First-principles data

r²SCAN+rVV10 gives a surface Ti atom (bonded to H and 7 Si, and to C of the adsorbate; level with the adsorbate-free surface's top heavy atom) beside intact adsorbed SiH3(NiPr2) on clean C54 TiSi₂(001) surface (coverage 0.64 per nm²) (remark: the thin slab distorts; the surface is metastable, as it has a lower form; a bond of the surface opens) a bond length Ti-H of 2.20 Å, a shortest bond length Ti-Si of 2.56 Å, a longest bond length Ti-Si of 2.87 Å and a bond length Ti-C (to the adsorbate) of 2.67 Å.